clean Si(001)-2×1 treated in a periodic cell of four dimers, neutral Pb atom on Si's site, 1.18 nm² supercell by rev-vdW-DF2//r2SCAN+rVV10 (remark: r2SCAN+rVV10 missed its lab check) -> energy of the atom in the sixth layer relative to the ninth layer -0.04 eV